Ba4Cu3Ga (Pmm2) was studied in r2SCAN, where its 5p orbital population per Ba atom (occupied states) equals 6.0, its occupied Ba 5p band center relative to the Fermi level equals -14.27 eV, its 3d orbital population per Cu atom (occupied states) equals 9.8, its occupied Cu 3d band center relative to the Fermi level equals -2.81 eV, its 4s orbital population per Ga atom (occupied states) equals 1.6 and its occupied Ga 4s band center relative to the Fermi level equals -5.77 eV.
Within r²SCAN+rVV10, monoclinic LaTh₄Se₅ (C2/m) is found to have a 5d orbital population per La atom (occupied states) of 2.2, a 4f orbital population per La atom (occupied states) of 0.2, an occupied La 4f band center relative to the Fermi level of -1.95 eV, a 6d orbital population per Th atom (occupied states) of 2.8, a 5f orbital population per Th atom (occupied states) of 0.6 and an occupied Th 5f band center relative to the Fermi level of -1.89 eV.